First-principles data

| Crystal | Space group | System | Method | Result |
|---|---|---|---|---|
| delafossite CoPtO2 | - | [0001]–[11-20] shear strain: +0.75% | GAM | density of states within about 0.2 eV of the Fermi energy 0.272 states/eV per atom; average electron speed at the Fermi level 3.911 10⁵ m/s; E(ε) − E(0) 0.114 meV/atom; tangential stress 0.528 GPa |
| NiFe2Hf3 | No. 123 | +2% strain applied along the [100] axis | LAK | density of states within about 0.2 eV of the Fermi energy 0.787 states/eV per atom |